{"compound": "YNiAl2", "space_group": "Cmcm", "method": "DFT-r2SCAN", "volume per atom [A^3/atom]": 18}
{"compound": "CaPbF4", "space_group": "I41/amd", "method": "r²SCAN+rVV10", "volume per atom [A^3/atom]": 15}